Simulation summary

At the r²SCAN+rVV10 level, TmAu(110) on a cubic CuI(110) substrate (remark: this method failed a lab check: work of separation) shows a work of interfacial separation of 1.25 J m-2.

At the r²SCAN+rVV10 level, the Sr(111)/Mo2C(101) (ζ-Fe2N type) interface shows a work of separation (WoS) of 2.14 J m-2, a work of adhesion (capped at twice the metal surface energy) of 0.859 J m-2, an equilibrium wetting angle θeq of 0 deg and an equilibrium interface separation deq of 2.15 angstrom.

According to r²SCAN+rVV10, IrO2(100) on an Ag2O3(010) substrate has a minimum interfacial distance of 1.79 angstrom and an interface dipole potential step ΔV of 0.0421 eV.

At the DFT-r2SCAN level, the a-Sc0.7Sn0.3O1.65–4H-SiC interface (remark: a learned potential made the glass) shows a dielectric film density of 4.47 g/cm³ and an ε_inf (insulator) of 3.98.

At the HSE06 + spin-orbit coupling level, In0.875Al0.125As0.6875P0.3125/InAs0.375P0.625 on InP(001) shows a conduction band offset (InAs0.375P0.625 relative to In0.875Al0.125As0.6875P0.3125) of -0.0255 eV, a valence band offset (In0.875Al0.125As0.6875P0.3125 relative to InAs0.375P0.625) of 0.0871 eV, a calculated energy gap of In0.875Al0.125As0.6875P0.3125 of 0.894 eV and a calculated energy gap of InAs0.375P0.625 of 0.956 eV.

At the r²SCAN+rVV10 level, Ga2AsP(100) [zincblende (110)] on an AgScO2(0001) substrate, fit 3 shows a work of interfacial separation of 1.61 J m-2, a minimum interfacial distance of 1.92 angstrom and an interface dipole potential step ΔV of 1.91 eV.

At the r²SCAN+rVV10 with HSE06 band edges level, I4/mmm K2MgH4(001) on Pm-3m BaSnO3(110), fit 2 shows a valence band offset (K2MgH4 relative to BaSnO3) of 2.36 eV and a conduction band offset (K2MgH4 relative to BaSnO3) of 4.38 eV.

At the r²SCAN+rVV10 with HSE06 band edges level, trigonal La2O3(0001)/WSe2(0001) shows a valence band offset (La2O3 relative to WSe2) of -1.57 eV and a conduction band offset (La2O3 relative to WSe2) of 2.29 eV.

At the r²SCAN+rVV10 level, Bi(01-12) on a ScPt3(111) substrate, fit 4 shows a work of interfacial separation of 1.98 J m-2, a minimum interfacial distance of 2.74 angstrom and a contact potential difference Φ(Bi) − Φ(ScPt3) of -0.859 eV.

According to r²SCAN+rVV10 with HSE06 band edges, a bilayer with ZrS2 on top of InSe (remark: this method failed a lab check: barrier for holes) has a valence band offset (InSe relative to ZrS2) of 0.476 eV.

According to r²SCAN+rVV10, Fe3Si(111) on a NiCl2(0001) substrate has a minimum interfacial distance of 2.34 angstrom and an interface dipole potential step ΔV of -1.26 eV.

At the r²SCAN+rVV10 level, Sb2Te(0001) on an AlSb(110) substrate (remark: this method failed a lab check: work of separation) shows a work of interfacial separation of 0.259 J m-2.

According to r²SCAN+rVV10, Re(10-10) on a FeSn2(110) substrate has a work of interfacial separation of 3.57 J m-2, a minimum interfacial distance of 2.60 angstrom and a contact potential difference Φ(Re) − Φ(FeSn2) of 0.345 eV.

According to r²SCAN+rVV10, Al(110) on a Sb2AsS2(20-1) substrate (remark: this method failed a lab check: work of separation) has a work of interfacial separation of 0.678 J m-2.

At the r²SCAN+rVV10 level, CaTe(100) on a Si(111) substrate shows a minimum interfacial distance of 2.70 angstrom.

According to r²SCAN+rVV10 with HSE06 band edges, Fm-3m Pd(110) on C2/m Al2O3(100) (remark: this method failed a lab check: a barrier's change between two metals on one substrate) has an electron Schottky barrier of 2.70 eV and a hole Schottky barrier of 3.94 eV.